Si2H6* → 2 SiH3* on acac-precovered Ru(0001) (2.5 acac/nm²), 1.59 nm² cell, acac: acetylacetonate | harmonic transition-state theory on RPBE//rev-vdW-DF2 (remark: any barrier to entering the layer is left out) | log10 of the reaction probability per collision from the gas (300 °C, if the layer doesn't block it) 0.0